Computed values

compound; symmetry; system; theory; remark; result
TiTaGe2Si2; C2; (100) surface, 8.5 Å film; r2SCAN; -; E_surf 1.74 J/m2
Heusler LiAg2Sn; Fm-3m; (110) surface, 9.3 Å film; PBEsol; -; workfunction 4.18 eV
Ru2Ir; -; film with its surfaces parallel to the (0001) planes, t_film ≈ 13 Å, surface ∥ parent {111}_cubic, outermost Ru → Co; PBEsol; -; net magnetic moment μ 0.60 Bohr magnetons per atom
Ni2GaAl2; P3m1; -; SevenNet-0 (machine-learned potential); without LO-TO splitting; ω_max(Γ) 307 cm^-1
ordered Si0.5Ge0.25Sn0.25; P3m1, No. 156; (11-20) facet, 8.2 Å film with H-terminated surfaces; PBE; -; "distance between the slab's top and bottom atomic planes, not counting H 6.371 angstrom; d_min (non-H atoms only) 2.426 angstrom"
NaLiGa8; C2/m; neutral Li interstitial, 30-atom cell, from the pure elements; r2SCAN+D4; -; defect formation energy -0.14 eV
GeSi3O8; C2; neutral Si vacancy (site 2 of 2), 24-atom cell; PBEsol; -; "total spin moment per cell 4 μ_B; max. atomic spin moment m_s 0.718 μ_B"
Bi4AsSe4Br; C2/m; -; PBEsol+D3(BJ); -; V/N 27.6 Å³ per atom